DFT-PBEsol run on a 4-atom Sb cluster on bare tetragonal W2N(001), of the β-Mo2N type, lowest flat-lying form (remark: the surface is metastable, as it has a lower form) finished: shortest Sb-Sb distance within the cluster = 2.79 Å, shortest distance to a surface W atom = 2.78 Å, net Bader charge on the cluster = -0.73 e, net Hirshfeld spin moment on the cluster = 0.0 μB, adhesion energy against the free cluster frozen in this shape (positive if bound) = 14.08 eV
HSE06+D3(BJ)//r2SCAN+rVV10 run on single Ni adatom on α-cristobalite SiO2(101) with 4.9 F per nm², unreacted with the surface (remark: the same calculation in r2SCAN+rVV10 missed its lab check; an atom lies within the surface; the program warned about an electronic state) finished: binding energy against the free atom (positive if bound) = 0.19 eV
r2SCAN + T-matrix and Boltzmann transport run on GaN (gallium nitride), substitutional ruthenium impurity at the gallium site, charge +1, no free-carrier scattering, 1e20 defects/cm³ (remark: this method missed its lab check on dopants that give free carriers; the defect's scattering is probably a little low) finished: lattice thermal conductivity at 300 K (perpendicular to c) = 145 W/(m K), lattice thermal conductivity at 300 K (along c) = 135 W/(m K)
rev-vdW-DF2//PBE0-D3(BJ) run on gas-phase reaction Al(dmap)I2 → Al(dmap)I + I, dmap: 1-dimethylamino-2-propoxide (remark: not checked against measurements) finished: reaction enthalpy at 298 K = 341.1 kJ/mol
LAK on r2SCAN geometries run on InGaZnO₄ in a low-density amorphous state at 5.24 g/cm³, In atom (bonded to 6 O at 2.06 to 2.40 Å), defect-free, quenched sample 3 (remark: such values missed their lab check, which had only other elements; a learned potential made the glass) finished: quadrupole coupling C_Q of ¹¹⁵In = -129 MHz
DFT-PBEsol run on a 2-atom Ni cluster on bare θ-TaN(0001), ending in Ta, lowest flat-lying form finished: shortest Ni-Ni distance within the cluster = 2.79 Å, shortest distance to a surface Ta atom = 2.44 Å, net Bader charge on the cluster = -1.09 e, net Hirshfeld spin moment on the cluster = 0.0 μB, adhesion energy against the free cluster frozen in this shape (positive if bound) = 9.50 eV
collision theory for hard spheres 5 Å across run on gas-phase oxidative addition MoHCp(CO)2 + SiH4 → MoH2(SiH3)Cp(CO)2 (remark: not checked against measurements; no saddle was found, and the real rate may be far lower; may be far slower at low pressure) finished: log10 of an upper bound on the rate constant in cm³ molecule⁻¹ s⁻¹ (100 °C, high-pressure limit) = -9.4, log10 of an upper bound on the rate constant in cm³ molecule⁻¹ s⁻¹ (200 °C, high-pressure limit) = -9.3, log10 of an upper bound on the rate constant in cm³ molecule⁻¹ s⁻¹ (300 °C, high-pressure limit) = -9.3, log10 of an upper bound on the rate constant in cm³ molecule⁻¹ s⁻¹ (400 °C, high-pressure limit) = -9.3
scalar-relativistic MP2 run on an isolated pair of neutral Ne and Os atoms, lowest electronic state found, head-on collision, by centre-of-mass energy (remark: not checked against measurements) finished: distance of closest approach (at 300 eV) = 0.725 Å
HISS run on defect complex of an oxygen vacancy and an added chlorine atom near the a-SiO₂/a-InGaZnO₄ heterointerface (model 2), 0.5 Å into the amorphous InGaZnO4 from interface 1 (remark: one site in one model; shallow levels aren't counted; includes a wider rearrangement of the stack) finished: stable charge across the gap of amorphous InGaZnO4 = 1 e
ωB97M-V//ωB97X-D3(BJ) run on gas-phase dissociation InMe2(acac)⁻ → InMe(acac)⁻ + CH3, acac: acetylacetonato (remark: not checked against measurements) finished: dissociation energy at 0 K = 1.48 eV
r2SCAN ΔSCF on r2SCAN+rVV10 geometries run on β-Si₃N₄ (0001) with surface densities of 6.0 nm⁻² for NH₂ and 6.0 nm⁻² for NH, C atom (in a molecule with no bond to the surface; bonded to 2 O and C) of intact adsorbed acetic acid, coverage 0.67 per nm² (remark: not checked against measurements) finished: initial-state part of the C 1s shift (relative to C bonded to 2 O and C in gaseous AcOH) = -1.04 eV
optB88-vdW//rev-vdW-DF2 run on adsorbed CFCOH on Cu(111) (remark: the same calculation in rev-vdW-DF2 missed its lab check) finished: adsorption energy (negative if bound) = -2.62 eV, formation energy (against H2O(g), CH4(g), HF(g) and H2(g)) = 4.44 eV
DFT-r2SCAN run on (Ga, Ta) co-doped monoclinic Hf₀.₅Zr₀.₅O₂ (P21/c) with 6.25% Ga and 6.25% Ta on the cation sites, stress-free, one quasi-random Hf14Zr14Ga2Ta2O64 cell finished: mean static permittivity (at fixed strain) = 19.5, lowest principal static permittivity (at fixed strain) = 16.2, middle principal static permittivity (at fixed strain) = 20.4, highest principal static permittivity (at fixed strain) = 22.0
ωB97M-V/SMD//B3LYP-D4 run on aqueous reaction HF + Si(OH)3(OSiF2(OSi(OH)3)) → Si(OH)4 + Si(OH)3(OSiF3), undissociated molecules at 1 mol/L in pure water, no explicit solvent (remark: checked against only a few measurements; the continuum hydrates HF too weakly) finished: Gibbs energy of reaction at 25 °C = -17.3 kJ/mol, electronic energy of reaction = 5.7 kJ/mol
optB88-vdW//rev-vdW-DF2 run on Si₃H₈* ⟶ SiH₃SiH₂SiH₂* + H* dissociation on the mixed Ru/Si-terminated (110) facet of RuSi (CsCl type) (remark: the same calculation in rev-vdW-DF2 missed its lab check; an adsorbate has partly split; the surface itself rearranges; it probably has a faster way to split) finished: activation barrier from the adsorbed reactant = 0.65 eV
DFT-r2SCAN run on amorphous In-Ga-Zn oxide (In:Ga:Zn = 1:3:2), Zn atom (bonded to 4 O; 2.62 Å from the defect) at an O vacancy (charge +2; the missing O was bonded to 1 Ga and 2 Zn; nearest metals Zn at 2.4 Å, Zn at 2.6 Å, Ga at 2.8 Å, Ga at 3.4 Å and Ga at 3.4 Å) (remark: not checked against measurements; a learned potential made the glass; without the cell's charged background, about 0.2 eV higher per unit of positive charge; with the core hole its sign may differ) finished: initial-state Zn 1s binding-energy shift (relative to its element's mean in the defect-free film) = 0.29 eV, initial-state Zn 1s binding-energy shift (relative to the same atom without the defect) = 0.17 eV
DFT-r2SCAN run on Ru at the Σ = 9 (221)[11̄0] symmetric tilt grain boundary in bcc Mo, substituting for Mo, 3.36 solute atoms per nm² finished: shortest Ru-Mo distance = 2.39 Å, Bader charge of the Ru solute = -0.99 e, expansion normal to the boundary, relative to the clean one = -0.05 Å
DFT-PBEsol run on Sr₃Hf₂O₇ in the Ruddlesden-Popper structure, stress-free, space group Cmc21 (remark: not checked against measurements) finished: lowest zone-center optical phonon (24-atom cell, no LO-TO splitting) = 71 cm-1, highest zone-center optical phonon (24-atom cell, no LO-TO splitting) = 801 cm-1
r2SCAN+rVV10 run on TiN (100), bare, bis(cyclopentadienyl)dihydridomolybdenum adsorbed on a full inhibitor layer of butanethiol (bound by BuSH → C4H9S* + ½ H2; 5.6 per nm²), 1.78 nm² cell (remark: not checked against measurements; the reference layer relaxed to a lower form) finished: molecular adsorption energy (negative if bound) = -0.39 eV
DFT-r2SCAN run on single interstitial Cu atom in a-La₂Si₂O₇, charge 0, mean over cells' lowest sites (remark: this method missed its lab check; a learned potential made the glass; charge or spin leaves the guest in some cells) finished: distance from Cu to its nearest atom = 1.95 Å
ωB97X-D3(BJ) run on TS of the ligand exchange MoO₂F₂(g) + Si₂H₆(g) → MoH(O)₂F(g) + SiH₃SiH₂F(g), singlet path finished: Mo-F distance (breaking bond) = 2.11 Å, Mo-F Mayer bond order (breaking bond) = 0.31, Si-H distance (breaking bond) = 1.75 Å, Si-H Mayer bond order (breaking bond) = 0.38, Mo-H distance (forming bond) = 1.80 Å, Mo-H Mayer bond order (forming bond) = 0.54
HSE06-D3(BJ)//r2SCAN+rVV10 run on hydroxylated α-Al2O3(0001), with 15.3 bridging OH per nm², reaction O-H* + O-AlMeCl* → (O)2AlCl* + CH4 (later ligand exchange; following O-H* + AlMe2Cl → O-AlMeCl* + CH4; the grafted Al is bonded to one O and two OH of the surface), 1.37 nm² cell (remark: not checked against measurements) finished: reaction energy (to the separated products) = -1.26 eV, reaction energy (to the adsorbed products, before desorption) = -1.47 eV, desorption energy of the gaseous product = 0.22 eV
rev-vdW-DF2//r2SCAN+rVV10 run on amorphous HfO₂ film surface with an areal OH density of 6.7/nm², tetrakis(dimethylamido)hafnium adsorbed on a full inhibitor layer of 2,2,6,6-tetramethyl-3,5-heptanedione (enol) (bound by Hthd + OH* → C11H19O2* + H2O; 1.7 per nm²), 1.19 nm² cell (remark: not checked against measurements; one patch of a glass that a learned potential made) finished: molecular adsorption energy (negative if bound) = -0.57 eV
HSE06 (partly with r2SCAN force constants) + T-matrix and Boltzmann transport run on BN (boron nitride) in F4̄3m, substitutional cobalt impurity at the boron site, charge -1, 3 unpaired electrons, no free-carrier scattering, 1e20 defects/cm³ (remark: the same calculation in r2SCAN missed its lab check on dopants that give free carriers; the defect's scattering is probably a little low; leaves out scattering by the defect's spin or reorientation) finished: lattice thermal conductivity at 300 K (with only the defect's force-constant change) = 518 W/(m K)